Simulation summary

adsorbed Al monomer on compressively strained Ta(110) (3%, biaxial) / RPBE (remark: the same calculation in r2SCAN+rVV10 missed its lab check on metal adatoms) / energy change on adsorbing an isolated atom on the surface (negative if bound) -3.328 eV
In/Si(100)-p(2×2) (single adatom, clean surface with buckled dimers) / r²SCAN+rVV10 (remark: this method missed its lab check on metal adatoms; may depend on the cell and k-mesh) / energy change on adsorbing an isolated atom on the surface (negative if bound) -2.751 eV
lone Cl atom on otherwise adsorbate-free θ-TaN(0001) with Ta as the outermost layer / r²SCAN+rVV10 (remark: not checked against measurements; the program warned about an electronic state; the slab's magnetism may be an artefact) / energy change on adsorbing an isolated atom on the surface (negative if bound) -5.283 eV
one adsorbed Bi atom on an Pd(111) substrate / DFT-PBEsol (remark: the same calculation in r2SCAN+rVV10 missed its lab check on metal adatoms) / energy change on adsorbing an isolated atom on the surface (negative if bound) -4.701 eV
a single Mn adatom on Cu(111) under 3% of biaxial compression / RPBE (remark: the same calculation in r2SCAN+rVV10 missed its lab check on metal adatoms) / energy change on adsorbing an isolated atom on the surface (negative if bound) -1.927 eV
adsorbed Au monomer on compressively strained Pt(111) (1.5%, biaxial) / r²SCAN+rVV10 (remark: this method missed its lab check on metal adatoms; the program warned about an electronic state) / energy change on adsorbing an isolated atom on the surface (negative if bound) -3.248 eV
adsorbed Ni monomer on compressively strained Al(111) (1.5%, biaxial) / DFT-PBEsol (remark: the same calculation in r2SCAN+rVV10 missed its lab check on metal adatoms) / energy change on adsorbing an isolated atom on the surface (negative if bound) -4.629 eV
a single W adatom on Ag(100) / r²SCAN+rVV10 (remark: this method missed its lab check on metal adatoms) / energy change on adsorbing an isolated atom on the surface (negative if bound) -2.667 eV